Simulation summary

When Ca_Bi in Aurivillius-phase strontium bismuth tantalum oxide (No. 36) (μ_i = μ_i(pure element) for every species) is calculated with r²SCAN with HSE06 band edges (remark: not checked against measurements), the formation energy (E_F = E_g/2) is -3.51 eV and the thermodynamically stable charge state at E_F = E_VBM + E_g/2 is -1 e. We ran rev-vdW-DF2 on BH2I* → BHI* + H* on Mo(111) (remark: this method missed its lab check; the path may rise further; only an estimate, as no saddle converged; a reactant or product has no intact minimum; further bonds break past the saddle) and found that its intrinsic activation energy of the surface step, from the adsorbed reactant is 0.04 eV. When Si-N bond breaking by H2O at the Si(NH2)2-NH site of the silicon nitride ring model Si(NH2)2NH(SiH2NH)3 in water (microsolvated by 3 additional waters, in pure water, associative channel) is calculated with ωB97M-V/SMD//B3LYP-D4 (remark: this method missed its lab check; ωB97M-V's Si-N barriers are far below those from measured etch rates), the ΔG‡(25 °C, largest rise from reactants or any earlier minimum) is 85.1 kJ/mol and the log10 of the per-bond transition state theory rate in s⁻¹ at 25 °C in pure H2O is -2.1. We ran rev-vdW-DF2 on the band of the antisymmetric Mo-N stretch of N bonded to C and Mo (mixed with the C-N stretch of N bonded to C and Mo; rock of CH3 bonded to C; one mode per cell) at the reacting site after the step Si-H* + Mo(NtBu)2(NMe2)2 → Si-Mo(NtBu)2(NMe2)* + HNMe2 on H-terminated Si(100)-(2×1) (one H per dimer atom) (A_cell = 1.2 nm²) (remark: the product may have lower forms) and found that its average bond length for the stretching mode is 1.765 angstrom.